formula	symmetry	system	functional	remark	result
(100)-oriented tetragonal YCaSe2F surface	P4/nmm	film thickness 7.9 Å	GGA-PBEsol	-	electron affinity χ 3.9 eV
(110)-oriented triclinic BaAs2Te2Se6 surface	P-1	film thickness 13.0 Å	GGA-PBEsol	-	electron affinity χ 4.1 eV
cubic Al4TiHf	F-43m	Al-site Pb (Pb_Al), 1/32 substitution	SCAN+rVV10	-	N(E) within ~0.4 eV of EF 0.427 states/eV per atom
NbAu2	P6/mmm	Bi substituting for Nb, 1 in 9	r²SCAN+rVV10	doubtful	substitutional energy 2.1 eV
monoclinic Al4CdAs2P2S	Pm	-	r²SCAN0	-	median of the optical transition energies 6.539 eV
(110)-oriented tetragonal PtIrW2 surface	P4/mmm	film thickness 7.7 Å	HSE12s	-	work function φ 4.7 eV
(11-20)-oriented trigonal Sn2PbSe2Te surface	P3m1	film thickness 6.5 Å	HISS+SOC	-	theoretical Eg^dir 1.029 eV
Ba2UMnO6	Fm-3m	neutral Mn-on-U antisite, 40-atom cell	GGA-PBEsol	-	total magnetization of the cell 21 Bohr magnetons; max. atomic spin moment ms 3.789 Bohr magnetons